First-principles data

## gas-phase ion-pair formation e⁻ + InMe(NH2) → In(NH2)⁺ + CH3⁻ + e⁻
r²SCAN-D4//ωB97X-D3(BJ) results
remark: not checked against measurements
reaction threshold energy from thermochemistry at 0 K: 8.74 eV

## gas-phase dissociative electron attachment e⁻ + SnMe3(acac) → SnMe3⁻ + acac, acac: acetylacetonato
B2GP-PLYP-D3(BJ)//ωB97X-D3(BJ) results
remark: not checked against measurements
reaction threshold energy from thermochemistry at 0 K: 1.82 eV

## the gas-phase ion-pair formation e⁻ + nOctSH → CH3CH2CH2CH2CH2CH2CH2⁺ (rearranged) + CH2SH⁻ + e⁻, parent molecule: 1-octanethiol
r²SCAN-D4//ωB97X-D3(BJ) results
remark: not checked against measurements
reaction threshold energy from thermochemistry at 0 K: 9.57 eV

## gas-phase dissociative ionization e⁻ + PdCl2(PMe3) → PdCl2 + PMe3⁺ + 2 e⁻
B2GP-PLYP-D3(BJ)//ωB97X-D3(BJ) results
remark: not checked against measurements
reaction threshold energy from thermochemistry at 0 K: 11.19 eV

## ionizing collision of an electron with a free CHFCl molecule producing CFCl + H⁺ + 2e
ωB97M-V//ωB97X-D3(BJ) results
remark: not checked against measurements
reaction threshold energy from thermochemistry at 0 K: 16.61 eV

## the gas-phase dissociative electron attachment e⁻ + CF3COMe → CF3CO⁻ + CH3, parent molecule: 1,1,1-trifluoroacetone
B2GP-PLYP-D3(BJ)//ωB97X-D3(BJ) results
remark: not checked against measurements
reaction threshold energy from thermochemistry at 0 K: 2.25 eV

## gas-phase dissociative ionization e⁻ + Si(O)HMe → SiHMe + O⁺ + 2 e⁻
PBE0-D3(BJ)//ωB97X-D3(BJ) results
remark: not checked against measurements
reaction threshold energy from thermochemistry at 0 K: 20.18 eV

## gas-phase dissociative ionization e⁻ + TiCpF3 → TiF3 + Cp⁺ + 2 e⁻
B2GP-PLYP-D3(BJ)//ωB97X-D3(BJ) results
remark: not checked against measurements
reaction threshold energy from thermochemistry at 0 K: 11.46 eV

## reaction MoF(NH2)(g) + e⁻ → MoF(g) + NH2⁺(g) + 2e⁻
CCSD(T)//ωB97X-D3(BJ) results
remark: not checked against measurements
reaction threshold energy from thermochemistry at 0 K: 14.68 eV

## formation of the loosely bound complex B(NH3)⁻ and a free Cl atom by DEA to BCl(NH3) in the gas phase
CCSD(T)//ωB97X-D3(BJ) results
remark: not checked against measurements
reaction threshold energy from thermochemistry at 0 K: 1.22 eV

## dissociative attachment of a free electron to CH2(SiCl3)2 (gas phase, products SiCl3CH2SiCl2⁻ and Cl), parent molecule: bis(trichlorosilyl)methane
CCSD(T)//ωB97X-D3(BJ) results
remark: not checked against measurements
reaction threshold energy from thermochemistry at 0 K: 2.02 eV

## gas-phase ion-pair formation e⁻ + ScCl3(NCMe) → ScCl2(NCMe)⁺ + Cl⁻ + e⁻, NCMe: acetonitrile
PBE0-D3(BJ)//ωB97X-D3(BJ) results
remark: not checked against measurements
reaction threshold energy from thermochemistry at 0 K: 7.45 eV